{"compound": "Mg4Ni", "space_group": "I4/m, No. 87", "system": "compare: mixture", "method": "RPBE", "V_0 (RPBE) [Å³/atom]": 19.70, "RPBE formation energy [eV atom⁻¹]": -0.073}
{"compound": "TiSn2O4", "space_group": "P42/mbc", "system": "compare: mixture", "method": "RPBE", "V_0 (RPBE) [Å³/atom]": 16.55, "RPBE formation energy [eV atom⁻¹]": -1.886}
{"compound": "LaMgCu2", "space_group": "P63/mmc, No. 194", "system": "compare: mixture", "method": "RPBE", "V_0 (RPBE) [Å³/atom]": 21.87, "RPBE formation energy [eV atom⁻¹]": -0.196}